Simulation summary

r2SCAN+rVV10 predicts that Sb4TeSe5 (space group P21/m) has a bulk modulus of 26 GPa.
PBEsol predicts that P3SiZr4 (space group P-6m2) has a bulk modulus of 140 GPa.
r²SCAN predicts that Ta3Ti (space group C2/m) has a bulk modulus of 173 GPa.
r2SCAN+rVV10 predicts that NaPrS3Sn (space group P3m1) has a bulk modulus of 45 GPa.
r2SCAN+U gives Cu2O11Ta4 (space group P21/c) a bulk modulus of 187 GPa.
PBEsol gives CoHoSi (space group Pnma) a bulk modulus of 125 GPa.
r²SCAN predicts that InNTi2 MAX phase has a bulk modulus of 150 GPa.
r²SCAN predicts that LaAsO (space group P21/m) has a bulk modulus of 76 GPa.